First-principles data

RPA@PBEsol predicts that WMn2GaB4 (Pmmm) (remark: doubtful: it includes the strain energy of another functional's geometry) has a ΔE_f of -0.2 eV atom⁻¹.
PET-OMat-S (machine-learned potential) predicts that tetragonal LiY2Cu2 (P4/mbm, #127) has a ΔE_f of -0.2 eV atom⁻¹.
PBEsol gives monoclinic BaNaNiF6 (C2, #5) a ΔE_f of -2.6 eV atom⁻¹.
r2SCAN predicts that HfTiGe (P-62m) has a ΔE_f of -0.8 eV atom⁻¹.
WC gives rhombohedral In2Sn5 (R-3m, #166) (remark: doubtful: it includes the strain energy of another functional's geometry) a ΔE_f of 0.0 eV atom⁻¹.
PBEsol gives tetragonal Ti2MnPt2CuSn2 (P-4m2, #115) a ΔE_f of -0.4 eV atom⁻¹.
PET-OMat-S (machine-learned potential) gives CaCePd2As2 (Pmma) a ΔE_f of -1.1 eV atom⁻¹.
SevenNet-0 (machine-learned potential) predicts that TiTaNiAl5 (P4/mmm) has a ΔE_f of -0.3 eV atom⁻¹.